First-principles data

The (11-20) facet of WTiZnBa3O9 (P63mc, no. 186) (top layer 2 O, then O) was studied in r2SCAN, where its filled surface states above valence top equals 0.18 eV and its tensile surface stress averaged over directions equals 0.2 N/m.
Within r2SCAN+U, the (01-12) facet of MnSnB2O6 (R-3, no. 148) (top layer half a layer of B2O2, then 2 O) is found to have a filled surface states above valence top of 0.12 eV, an empty surface states below conduction bottom of 0.12 eV and a tensile surface stress averaged over directions of 1.0 N/m.
The (110) facet of PBr7 (phosphorus heptabromide) (Pnma, no. 62) (top layer half a layer of Br, then half a layer of Br, Br, Br, half a layer of Br, half a layer of Br and P) was studied in r2SCAN+rVV10, where its filled surface states above valence top equals 0.36 eV and its tensile surface stress averaged over directions equals 0.2 N/m.
The (10-14) facet of ilmenite magnesium titanate (top layer O, then 2 O) was studied in r2SCAN, where its filled surface states above valence top equals 0.42 eV and its tensile surface stress averaged over directions equals 1.5 N/m.
Within r2SCAN+rVV10, the (100) facet of C5H6N3NaO7 (P21/m, no. 11) (top layer 2 H, then H2O4) is found to have a filled surface states above valence top of 0.27 eV and a tensile surface stress averaged over directions of 0.3 N/m.
Within r2SCAN, the (110) facet of InZn2PN4 (Pmn21, no. 31) (top layer In, then N) is found to have a filled surface states above valence top of 0.10 eV, an empty surface states below conduction bottom of 0.20 eV and a tensile surface stress averaged over directions of -0.2 N/m.
The (101) surface of La2MoO6 (I-42m) (ending in La over O) was studied in r2SCAN, where its filled surface states above valence top equals 0.22 eV and its tensile surface stress averaged over directions equals 1.9 N/m.
Within r2SCAN, the (101) facet of MgCs3H5 (I4/mcm, no. 140) (top layer half a layer of H, then H and Cs) is found to have a filled surface states above valence top of 0.35 eV and a tensile surface stress averaged over directions of 0.0 N/m.
The (001) facet of CuYCaSe3 (Cmcm, no. 63) (top layer half a layer of CaCuSe, then Se) was studied in r2SCAN, where its filled surface states above valence top equals 0.50 eV and its tensile surface stress averaged over directions equals -0.2 N/m.
Within r2SCAN+rVV10, the (321) facet of B2 cesium chloride (top layer CsCl, then CsCl) is found to have a filled surface states above valence top of 0.21 eV and a tensile surface stress averaged over directions of 0.2 N/m.
Within r2SCAN, the (10-10) facet of 6H-zinc sulfide (top layer half a layer of ZnS, then ZnS) is found to have a filled surface states above valence top of 1.04 eV, an empty surface states below conduction bottom of 0.43 eV and a tensile surface stress averaged over directions of -0.3 N/m.
Within r2SCAN, the (112) facet of YCs3F6 (I4/mmm, no. 139) (top layer F, then 2 F) is found to have a filled surface states above valence top of 0.40 eV and a tensile surface stress averaged over directions of 0.2 N/m.